Simulation summary

gas-phase ion-pair formation e⁻ + GeH3(hmds) → GeH2(hmds)⁺ + H⁻ + e⁻, hmds: bis(trimethylsilyl)amido | B2GP-PLYP-D3(BJ)//ωB97X-D3(BJ) (remark: not checked against measurements) | 0 K thermochemical threshold energy 9.06 eV
titanium (Ti) (space group #194), alternating A- and B-type close-packed steps on the (0001) surface, vicinal (01-16) (terrace width 7.5 Å), single-layer steps of two alternating kinds, no reconstruction, Ti site with CN 11 (cutoff 3.41 Å) | DFT-PBEsol | displacement u⊥ from the bulk lattice site (normal to the vicinal plane, positive outwards) -0.12 Å | mean bond strain with respect to the bulk crystal -1.9 % | centroid of the occupied d-projected DOS with respect to EF -1.25 eV
Ge(GeH3)(OH)2-GeH3 + F⁻ reaction in water (Ge-Ge cleavage, Ge cluster model), 2 added explicit waters, c(etchant) = 1 mol/L, along the associative path | ωB97M-V/SMD//B3LYP-D4 (remark: this method missed its lab check) | electronic complexation energy (reactant complex minus separated reactants) -50.6 kJ mol⁻¹ | electronic energy change from the separated reactants to the first transition state (forming the Ge-F bond) -23.4 kJ mol⁻¹ | electronic energy of the first intermediate (adduct) relative to the separated reactants -33.6 kJ mol⁻¹ | ΔEel(TS2, Ge–Ge cleavage) vs. separated reactants 27.0 kJ mol⁻¹ | E_elec rel. to isolated reactants (2nd intermediate, bond broken, new group on centre) 27.9 kJ mol⁻¹ | third-step (H transfer) transition-state electronic energy relative to the reactants at infinite separation 62.0 kJ mol⁻¹
ligand detachment from adsorbed Rh(cyclo[C(CHCH3)CHCHCHCH])(cod) to form Rh(cod)* and cyclo[C(CHCH3)CHCHCHCH]* on Rh(211), cod: 1,5-cyclooctadiene | rev-vdW-DF2 (remark: this method puts whole depositions too far uphill; a bond is so stretched that an adsorbate may be little more than its pieces; an adsorbate's ring lies on the surface, and has nearly left its metal) | surface reaction energy ΔE, each adsorbate in its own cell -0.91 eV
amorphous In-Zn oxide (In:Zn = 2:1), Zn atom (bonded to 4 O; to 5 O without the defect; 2.41 Å from the defect) at an O vacancy (charge +2; the missing O was bonded to 3 In and 1 Zn; nearest metals In at 2.0 Å, Zn at 2.4 Å, In at 2.5 Å, In at 2.6 Å and Zn at 3.2 Å) | HSE06 on r2SCAN geometries (remark: such values missed their lab check; a learned potential made the glass) | QCC C_Q for Zn-67 -22.2 MHz
aqueous [Pb(C2H3O2)2(H2O)], roughly square pyramidal, singlet, ligand bound by 4 carboxyl O; ligand, in any protonation state: acetate | ωB97M-V/SMD//B3LYP-D4 with no outer waters | HOMO energy -9.737 eV | lowest unoccupied molecular orbital (LUMO) energy (state may be diffuse) 0.706 eV | implicit solvation energy -120.4 kJ mol⁻¹ | molecular dipole moment 7.83 D
tantalum heminitride (Ta2N) (space group #162), vacancy-assisted Be migration, occupying the Ta lattice site, associated with a missing Ta atom | PBEsol on r2SCAN geometries (remark: not checked against measurements; activation energies built on it missed their lab check) | barrier to migration parallel to the (001) plane 3.21 eV | upper bound on the migration barrier for three-dimensional diffusion 3.41 eV | E_saddle,max (solute hops) − E_min (solute–vacancy pair) 3.21 eV
amorphous In-Ga-Zn oxide (In:Ga:Zn = 4:1:1), Zn atom (bonded to 4 O; 3.86 Å from the defect) at an O vacancy holding one H (charge -1; as H on metal; the missing O was bonded to 3 In and 1 Zn; nearest metals In at 1.9 Å, Zn at 2.2 Å, In at 2.3 Å, In at 2.5 Å and Ga at 3.2 Å) | DFT-r2SCAN (remark: such values missed their lab check; a learned potential made the glass; it may ionize in a larger cell; metals trap two of the electrons, and in HSE06 such forms are almost never as stable as charge +1) | QCC C_Q for Zn-67 -27.2 MHz | quadrupolar asymmetry parameter ηQ 0.66
bixbyite In2O3(111) with a bridging hydroxyl coverage of 3.4 OH/nm², reaction O-H* + Zr(NMe2)4 → O-Zr(NMe2)3* + HNMe2 (first ligand exchange), lateral cell area of 1.78 nm² | r2SCAN+rVV10 (remark: not checked against measurements) | energy of adsorption before reaction, with negative values for bound states -2.28 eV | reaction energy after desorption of the gaseous product, relative to the separated reactants -1.95 eV | reaction energy ΔE, separated reactants → adsorbed products (before desorption) -2.72 eV | desorption energy of the gas-phase product 0.77 eV
Si vacancy near the Si4O5N2/Si(001) interface, on the Si side, 7.7 Å from interface 1, site with 4 Si nearest neighbors, Fermi level at the Si valence band maximum, Si reservoir | DFT-HSE06 (remark: one site in one model; not checked against measurements) | formation energy of the defect with charge q = +2 4.04 eV | formation energy of the defect with charge q = -1 4.65 eV | formation energy of the defect with charge q = -2 5.69 eV
decomposition of SiHCl3* to SiHCl2* + Cl* on the Co/Si termination of CoSi(100) in the presence of preadsorbed cobalt (20.5 atoms/nm²), lateral cell area: 1.17 nm² | rev-vdW-DF2 (remark: this method missed its lab check on clean surfaces' barriers; it may split as it lands; further bonds break past the saddle) | energy barrier for the surface reaction from the adsorbed initial state 0.23 eV
WSSe (S-W-Se upward) sliding atop WSSe (Se-W-S upward) from AbA BcB to AbA CaC stacking, +2% in-plane biaxial strain, sites labeled bottom to top, uppercase for anions and lowercase for cations | r2SCAN+rVV10 (remark: not checked against measurements) | shear-type domain boundary energy (Frenkel-Kontorova) 0.932 eV/nm | tensile domain wall energy γDW from the Frenkel-Kontorova model 1.485 eV/nm | Frenkel–Kontorova soliton width for a tensile wall 6.42 nm